DFT results

With DFT (PBEsol), we obtain for Hf2Zr2C3N (R-3m) a N(E) within ~0.4 eV of EF of 0.155 states/eV per atom. Calculations on Mn replacing Cu (next to 2 Ag, 6 Cu and 4 Pt) in PtAgCu2 (Pmm2) (doped with 25% manganese) with DFT-LDA yield a N(E) within ~0.4 eV of EF of 0.417 states/eV per atom, a spin polarisation of the electronic states near the Fermi level of -3.87 %, a cell spin magnetic moment of 4.126 μ_B and a max. atomic spin moment ms of 3.539 μ_B. Calculations on Zn replacing Al (next to 9 Al and 3 Co) in MoCoAl10 (R-3) (doped with 10% zinc) with LDA (VWN) yield a N(E) within ~0.4 eV of EF of 0.363 states/eV per atom. With WC, we obtain for a neutral Pd-on-P antisite in Pd5InP (P4/mmm) (28-atom simulation cell) (remark: doubtful) a N(E) within ~0.4 eV of EF of 0.461 states/eV per atom. Calculations on Y4Al2SnPbSi4 (P-1) with AM05 yield a N(E) within ~0.4 eV of EF of 0.416 states/eV per atom and a mixing enthalpy with respect to C2/m Y2AlSnSi2 and C2/m Y2AlPbSi2 of 2.367 meV/atom. Calculations on Zn replacing In (4-fold site) in TlIn3SbBi3 (Amm2) (doped with 16.7% zinc) with PW91 yield a N(E) within ~0.4 eV of EF of 0.431 states/eV per atom. Calculations on Zn substituting for Al in L12 YAl3 (Pm-3m) (1 in 24) with DFT (PBEsol) yield a N(E) within ~0.4 eV of EF of 0.302 states/eV per atom. With rev-vdW-DF2, we obtain for LaIr3 (R-3m) a N(E) within ~0.4 eV of EF of 0.905 states/eV per atom. Calculations on Zr substituting for Hf in HfNbC2 (P4/mmm) (1 in 8) with r2SCAN+SOC yield a N(E) within ~0.4 eV of EF of 0.257 states/eV per atom. With vdW-DF2, we obtain for a neutral Mg-on-Cu antisite in MgCu2 Laves phase (24-atom simulation cell) a N(E) within ~0.4 eV of EF of 0.367 states/eV per atom. Calculations on Au2In3Sn (R-3m) with DFT (PBE) yield a N(E) within ~0.4 eV of EF of 0.337 states/eV per atom. With PBEsol+U, we obtain for V2ON (P4/mmm) a N(E) within ~0.4 eV of EF of 0.925 states/eV per atom and a mixing enthalpy with respect to Fm-3m VO and Fm-3m VN of -8.962 meV/atom. With DFT (PBE), we obtain for Zr replacing Ti (next to 4 C and 2 N) in Ti2CN (P4/mmm) (1-in-16 replacement) a N(E) within ~0.4 eV of EF of 0.308 states/eV per atom. Calculations on AuAg3 (P-6m2) with DFT-LDA yield a N(E) within ~0.4 eV of EF of 0.273 states/eV per atom. With DFT (PBE), we obtain for As substituting for Si in orthorhombic PtSi (Pnma) (1 in 16) a N(E) within ~0.4 eV of EF of 0.281 states/eV per atom. Calculations on Zr2TaNb5N5 (Pmm2) with r2SCAN+SOC yield a N(E) within ~0.4 eV of EF of 0.548 states/eV per atom.